Simulation summary

* rhombohedral Ti3Mo3RhCu (R3): PET-MAD-S 1.6 (machine-learned potential) bulk modulus 171 GPa
* CdZn3SeS2Te (Cm): OFR2 mean electron effective mass 0.13 m_e
* cubic La3Y (Pm-3m): DFT (LDA) bulk modulus 34 GPa
* trigonal HgGaI (P3m1): vdW-DF-cx density of states within about 0.2 eV of the Fermi level 0.028 states/eV per atom
* La2CoRhSi6 (Amm2): DFT-PBEsol bulk modulus 126 GPa
* rhombohedral Sb2S2Te (R3m): PET-OMat-S (machine-learned potential) (remark: doubtful: it includes the strain energy of another functional's geometry) formation energy -0.2 eV/atom
* CaPt2B2C (I4/mmm): DFT (r2SCAN) resistivity times mean free path, ρλ (along c) 29.91 10⁻¹⁶ Ω m²
* monoclinic CsRbGa2S4 (C2): vdW-DF2 formation energy -1.2 eV/atom
* rhombohedral Hf2TaNb3N6 (R32): SevenNet-l3i5 (machine-learned potential) shear modulus (Hill average) 129.2 GPa, Young's modulus (Hill average) 334.4 GPa, elastic constant C11 457.8 GPa, elastic constant C12 185.3 GPa, elastic constant C13 178.9 GPa, elastic constant C33 441.0 GPa
* tetragonal Ca2VO4 (I4/mmm): DFT (r2SCAN) volume 12 Å³/atom
* rhombohedral InGa2AlSb4 (R3m): DFT-PBEsol lowest optical phonon at the zone centre (negative if imaginary) 31.09 cm⁻¹, mean lattice thermal conductivity at 300 K 11.41 W/(m K), lattice thermal conductivity across the c axis at 300 K 12.96 W/(m K), mean lattice thermal conductivity at 300 K with a single isotope of each element 11.54 W/(m K)
* hexagonal Ti3AlN2 (P6_3/mmc), keeping the Ti3GaN2 lattice: DFT-PBEsol resistivity from phonons at 300 K (in the basal plane) 39.39 μΩ cm, resistivity from phonons at 300 K (along c) 53.40 μΩ cm, electron-phonon coupling constant λ 0.400, electrons' mean free path at 300 K 4.558 nm
* tetragonal BeAg2PbSe4 (I-4): HISS+SOC calculated band gap 1.1 eV
* Y6MoO12 (R-3), +3% uniaxial strain along [11-20], other dimensions held: DFT (r2SCAN) energy relative to the unstrained cell 8.521 meV/atom, uniaxial stress, positive in tension 6.449 GPa
* TaAl2 (P4/mmm): DFT (r2SCAN) density of states within about 0.4 eV of the Fermi level 0.560 states/eV per atom, highest zone-centre vibration of the computed cell 356.4 cm⁻¹
* CsRb2K2H5 (C2/m): hybrid DFT (HSE06) calculated band gap 3.8 eV